Within r2SCAN, rhombohedral GaFe₈Ti₂Mg (#160) is found to have a C11 of 228 GPa, a C12 of 59.0 GPa, a C13 of 49.6 GPa, a C33 of 238 GPa, a C44 of 75.4 GPa and a C14 of -13.4 GPa.